Cp adsorbed on Rh(111) / r2SCAN+rVV10//rev-vdW-DF2 (remark: the same calculation in rev-vdW-DF2 missed its lab check; the slab's lower magnetic state isn't used) / formation energy w.r.t. CH4(g) + H2(g) 4.01 eV
SiH3SiH2 on the Ru/Si-terminated CsCl-type RuSi(110) surface / r2SCAN+rVV10//rev-vdW-DF2 (remark: the same calculation in rev-vdW-DF2 missed its lab check; a bond is so stretched that an adsorbate may be little more than its pieces; some starts fell apart, so it may be short-lived) / formation energy w.r.t. SiH4(g) + H2(g) -2.55 eV